## O vacancy near the interface of amorphous HfO2 on one-layer MoS2, 3.1 Å into the amorphous HfO2 from interface 1, at a site bonded to 3 Hf
HISS results
remark: one site in one model; one charge is only metastable; a lower structure may be missing; the same calculation in HSE06 missed its lab check
+2/+1 transition energy above the valence-band top of single-layer MoS2: 2.22 eV

## the gas-phase reaction MoOF4 → MoOF3 + F
a collision-limit estimate on r2SCAN-D4//PBE0-D3(BJ) results
remark: not checked against measurements
log10 of an upper bound on the high-pressure rate constant in s⁻¹ at 200 °C: -32.3
log10 of an upper bound on the high-pressure rate constant in s⁻¹ at 300 °C: -23.4
log10 of an upper bound on the high-pressure rate constant in s⁻¹ at 400 °C: -17.2

## clean RuAl(110) surface, C atom (in C14H17Ru; bonded to 3 H and C; one of 2 alike) of reacted Ru(EtCp)2 (split into C14H17Ru (on Al and Ru) and H (on Ru)), coverage 1.00 per nm²
RPBE ΔSCF on r2SCAN+rVV10 geometries results
remark: not checked against measurements; other products may be lower; the hole is probably overscreened in this small cell
core-level C 1s binding-energy shift (relative to C bonded to 3 H and C in gaseous Ru(EtCp)2, after adding the adsorbate-free surface's work function): -0.46 eV

## amorphous In-Ga-Zn-O (In:Ga:Zn = 5:1:3), In atom (bonded to 6 O; 3.86 Å from the defect) at an O vacancy (charge +2; the missing O was bonded to 3 In; nearest metals In at 2.1 Å, In at 2.4 Å, In at 2.5 Å, Ga at 3.1 Å and Zn at 3.5 Å)
HSE06 on r2SCAN geometries results
remark: such values missed their lab check, which had only other elements; a learned potential made the glass
¹¹⁵In NMR quadrupolar coupling parameter C_Q: 229 MHz

## bare Ge(100) in the p(2×2) buckled-dimer reconstruction, O atom (bonded to H and C; donating an H bond to O) of intact adsorbed acetylacetone (enol), coverage 0.78 per nm²
r2SCAN ΔSCF on r2SCAN+rVV10 geometries results
BE(O 1s) relative to E_vac of the surface prior to adsorption (single-line experimental calibration): 536.75 eV

## bare NiSi (010) substrate (Pnma axes, b < a, c), O atom (in C2H3O; bonded to C, and to Si of the surface) of reacted acetic acid (split into C2H3O (on Ni and Si) and OH (on Si)), coverage 0.89 per nm²
RPBE ΔSCF on r2SCAN+rVV10 geometries results
remark: not checked against measurements; the thin slab distorts; the surface is metastable, as it has a lower form; other products may be lower
ΔBE(O 1s) vs. O bonded to C in AcOH(g) (adsorbate-free surface work function Φ added): -2.27 eV

## amorphous In-Ga-Zn oxide (In:Ga:Zn = 2:1:2), In atom (bonded to 5 O; to 6 O without the defect; 2.50 Å from the defect) at an O vacancy holding one H (charge +1; as H on metal; the missing O was bonded to 3 In and 1 Ga; nearest metals Ga at 1.9 Å, In at 2.2 Å, In at 2.4 Å, In at 2.5 Å and Ga at 3.4 Å)
LAK on r2SCAN geometries results
remark: such values missed their lab check, which had only other elements; a learned potential made the glass
¹¹⁵In NMR quadrupolar coupling parameter C_Q: -188 MHz

## a-Ga-Zn-O (cation ratio Ga:Zn = 1:2), Ga atom (bonded to 4 O; 3.44 Å from the defect) at an O vacancy holding one H (charge -1; as H on metal; the missing O was bonded to 2 Ga and 2 Zn; nearest metals Ga at 1.8 Å, Zn at 2.6 Å, Zn at 2.8 Å, Zn at 3.3 Å and Zn at 3.4 Å)
r2SCAN results
remark: not checked against measurements; a learned potential made the glass; metals trap two of the electrons, and in HSE06 such forms are almost never as stable as charge +1; includes a lasting rearrangement of the glass; without the cell's charged background, about 0.2 eV higher per unit of positive charge; with the core hole its sign may differ
initial-state gallium 1s core-electron binding energy minus its mean value in the film without defects: 0.36 eV
Ga 1s BE shift (initial state only, same atom, defective minus pristine): 0.13 eV

## P21/c Hf0.5Zr0.5O2 with 3.12% of the cations replaced by Cd, charge-balanced by O vacancies at 1.56% site concentration, stress-free, one quasi-random Zr16Hf15CdO63 cell
PBEsol results
remark: not checked against measurements
shortest pseudocubic lattice parameter: 5.124 Å
intermediate axis length of the pseudocubic unit cell: 5.193 Å
longest pseudocubic axis: 5.298 Å

## NiAl (nickel monoaluminide) (Pm-3m, No. 221), antisite nickel on the aluminum sublattice
PBEsol + defect scattering theory results
remark: not checked against measurements
dρ_0/dc (c → 0): 3.58 μΩ cm per at.%

## Ca1 Si1 Zn1 (P63/mmc, No. 194), r2SCAN structure
LAK + Boltzmann transport with a constant mean free path results
remark: not checked against measurements
transverse orbital magnetoresistance Δρ/ρ at Bλ = 100 T nm (averaged over three axes): 2.2 %
transverse orbital magnetoresistance Δρ/ρ at Bλ = 1000 T nm (averaged over three axes): 150 %
orbital Δρ_∥/ρ_0 averaged over three axes at Bℓ = 100 T·nm: 0.15 %
orbital Δρ_∥/ρ_0 averaged over three axes at Bℓ = 1000 T·nm: 2.9 %

## AlHF2(ads) on Ir(111)
r2SCAN+rVV10//rev-vdW-DF2 results
remark: the same calculation in rev-vdW-DF2 missed its lab check; a bond is so stretched that an adsorbate may be little more than its pieces
adsorption energy, with more negative values meaning stronger binding: -3.12 eV
E_form (ref. Al(s), HF(g), H2(g)): -5.29 eV

## gas-phase reaction La(OMe)3 → La(OMe)2 + OMe
a collision-limit estimate on PBE0-D3(BJ) results
remark: not checked against measurements
log10 of an upper bound on the high-pressure rate constant in s⁻¹ at 200 °C: -29.2
log10 of an upper bound on the high-pressure rate constant in s⁻¹ at 300 °C: -20.9
log10 of an upper bound on the high-pressure rate constant in s⁻¹ at 400 °C: -15.1

## an interstitial N2 molecule in amorphous In-Ga-Zn oxide (In:Ga:Zn = 2:1:1), Fermi level at the conduction band minimum, against N2 gas
HISS results
remark: a learned potential made the glass; not checked against measurements; without dispersion
site-to-site spread (1σ) in formation energy next to voids for charge state 0: 0.65 eV

## bare Co(0001), reaction Ru(tmm)(CO)3 → C7H5O3Ru* + H* (by C-H scission; Ru(tmm)(CO)3 = tricarbonyl(trimethylenemethane)ruthenium) at a full inhibitor layer of acetylacetone (enol) (bound by Hacac → C5H7O2* + ½ H2; 2.7 per nm²), 1.47 nm² cell, gas at 10 Pa
transition-state theory on rev-vdW-DF2//r2SCAN+rVV10 results
remark: not checked against measurements; an unconfirmed saddle; assumes that the H is carried off; the inhibitors move aside, over an unknown barrier; the top may be a constrained point on the way into the layer; with estimated vibrations
log10 of the site-normalised net rate (s⁻¹) at 150 °C, parallel reactions not considered: -18.5
log10 of the site-normalised net rate (s⁻¹) at 250 °C, parallel reactions not considered: -15.2
log10 of the site-normalised net rate (s⁻¹) at 350 °C, parallel reactions not considered: -12.9

## reaction [Co(NH3)(H2O)5]³⁺ ⇌ [Co(NH3)(OH)(H2O)4]²⁺ + H⁺ in aqueous solution
ωB97M-V/SMD//B3LYP-D4 with 12 explicit outer waters results
remark: this method missed its lab check; the method's mean absolute error on like measurements is 1.6 log units
dissociation constant (pKa, 25 °C): 3.0
standard Gibbs free energy change for the reaction at 25 °C: 17.3 kJ/mol